First-principles data

r²SCAN ΔSCF predicts that the As-C pair (As$_{Si}$–C$_{i}$) in 4H-SiC (4H polytype, charge -1, on the Si site with 4 C at 1.89 to 1.90 Å, atom: C with 1 C at 1.46 Å, 1 As at 1.74 Å and 2 Si at 1.94 to 1.96 Å, part of the defect) (remark: such values missed their lab check) has a C 1s binding energy minus its site-averaged value in the defect-free lattice of -1.38 eV, an initial-state C 1s binding-energy shift with respect to the C site average in the pristine crystal of -1.10 eV and a final-state term of the C 1s CLS (referenced to the mean of all C sites in the defect-free bulk) of -0.28 eV.

HSE06 ΔSCF on r²SCAN+rVV10 geometries predicts that a C atom (in C5HF6O2; bonded to 3 F and C; one of 2 alike) of reacted hexafluoroacetylacetone (enol) (split into C5HF6O2 (on Zr) and H (on O)) on hydroxylated ($\bar{1}$11) surface of monoclinic ZrO$_2$ with 4.5 bridging OH groups per nm² (areal coverage of 0.75 per square nanometer) (remark: not checked against measurements; other products may be lower) has a ΔBE(C 1s) vs. Hhfac(g) (C bonded to 3 F and C, heavy neighbors at 1.32, 1.34, 1.35, 1.54 Å) of -1.29 eV.